r²SCAN predicts that tetragonal SrMgCuGe2 in I-4m2 has a shear modulus of elasticity of 45.5 GPa, a Young's modulus of 110 GPa, a Poisson's ratio ν of 0.21, a density of 5.17 g/cm3, a bulk modulus (K) of 63.0 GPa and a universal anisotropic index of 0.09.

r2SCAN+rVV10 gives monoclinic Ge2TeS2 in Cc a mean atoms-in-molecules (AIM) basin volume for Ge of 19.6 Å³, a mean atoms-in-molecules (AIM) basin volume for Te of 44.1 Å³ and a mean atoms-in-molecules (AIM) basin volume for S of 32.4 Å³.

r2SCAN+U gives orthorhombic CrRuO4 in Cmmm an average interband contribution to Im(ε) in the 800–2500 nm range of 7.1.

HSE gives Co3OF5 in P21 a largest magnitude of the magnetisation integrated over one Co-centred atomic sphere of 2.86 Bohr magnetons and a largest magnitude of the magnetisation integrated over one O-centred atomic sphere of 0.36 Bohr magnetons.

r²SCAN gives cubic BaPtSi in P213 a bulk modulus K of 81 GPa.

r²SCAN gives 237Np Mössbauer spectroscopy of monoclinic TlPb2NpCl8 in P2/m a δIS (Np, rel. to NpAl2) of 30 mm/s.

r2SCAN+rVV10 gives orthorhombic Y2SeS2 in Immm an elastic stiffness constant C44 of 10.6 GPa, an elastic stiffness constant C55 of 42.4 GPa and an elastic stiffness constant C66 of 28.8 GPa.

r²SCAN predicts that tetragonal La3Co2Ga2N3 in I4/mmm has a theoretical energy band gap of 0.0 eV.

r²SCAN gives rhombohedral Sc4HfN4 in R-3m an ε2 at 0.5 eV excluding the intraband (Drude) term of 39, an ε2 at 0.75 eV excluding the intraband (Drude) term of 34, an ε2 at 1 eV excluding the intraband (Drude) term of 32, an ε2 at 1.25 eV excluding the intraband (Drude) term of 25, an ε2 at 1.5 eV excluding the intraband (Drude) term of 9.2 and an ε2 at 2 eV excluding the intraband (Drude) term of 3.4.

r²SCAN gives tetragonal Ta3Mn3N in I41md a ħω_p of 1.34 eV, a Fermi velocity vF (rms) of 1.57 ×10⁵ m/s, a figure of merit ρ0λ of 46.2 ×10⁻¹⁶ Ω m², a ħω_p,min of 0.92 eV, a largest principal plasma frequency of 1.51 eV and a product of resistivity and electron mean free path along the most favourable axis of 37.1 ×10⁻¹⁶ Ω m².

r2SCAN+rVV10 gives monoclinic KAgMg2Cl6 in C2/c a V/N of 28 Å³ per atom.

r²SCAN predicts that monoclinic Ni2Rh2Ir5 in C2/m has a density of electronic states at εF of 1.05 per eV per atom.

r2SCAN+rVV10 gives monoclinic Cs3La2DySe6 in C2/m an average Bader charge of Cs of 0.77 e, an average Bader charge of La of 1.86 e, an average Bader charge of Dy of 1.91 e and an average Bader charge of Se of -1.32 e.

r2SCAN+rVV10 gives α-Tl2Te2O5 an enthalpy of formation of -1.1 eV/atom.

r2SCAN+U gives BaAgFeF7 in Cc a net magnetic moment μ of 0.0 μB per atom.

r²SCAN gives tetragonal Mn2Ir9Zn in P4/mmm a minimum Mn–Ir interatomic distance of 2.66 Å, a nearest-neighbour Ir–Ir distance of 2.69 Å and a minimum Ir–Zn interatomic distance of 2.71 Å.

r²SCAN gives orthorhombic Zr2Pt3 in Cmcm an ε2 at 3 eV excluding the intraband (Drude) term of 15 and an ε2 at 5 eV excluding the intraband (Drude) term of 15.

r2SCAN+rVV10 gives orthorhombic K3TlTe2 in Ibam a V/N of 39 Å³ per atom.

r2SCAN+rVV10 gives monoclinic La4CSe2S in P2/m an unscreened Drude plasma energy of 2.89 eV, a smallest eigenvalue of the unscreened plasma frequency tensor of 2.63 eV, a lowest bulk plasmon energy of 11.57 eV, a solar-weighted absorptance of an optically thick sample of 64 %, a VLT (10 nm film) of 71 % and an energy width ΔE of the hyperbolic window of 0.00 eV.

r²SCAN predicts that tetragonal PdCu4 in P42/m has a CIELAB lightness L* of 84, an a* value of 1, a CIE b* of 5 and a CIELAB chroma C* of 5.

r²SCAN predicts that La4N2S3 in Pnnm has a n(La 5d) per atom summed over filled states of 1.7, an occupied La 5d band center relative to the valence band maximum of -2.44 eV, a n(La 4f) per atom summed over filled states of 0.2, an occupied La 4f band center relative to the valence band maximum of -1.19 eV, a n(N 2p) per atom summed over filled states of 3.9 and an occupied N 2p band center relative to the valence band maximum of -1.04 eV.

r²SCAN predicts that triclinic ScNpO4(OH)2 in P-1 has a convex hull distance ΔE_hull of 59 meV atom⁻¹, a cohesive energy of 5.44 eV/atom, a density of 5.50 g/cm3 and a ΔEf with SOC of -2.460 eV/atom.

r²SCAN predicts that V8Sn in I4/mmm has a logarithmic derivative of the magnetic moment with respect to volume of 15.3 and a bulk modulus (K) of 162 GPa.

r2SCAN+rVV10 gives monoclinic Sr6Te3Se2S in C2/m an elastic stiffness constant C46 of -5.6 GPa.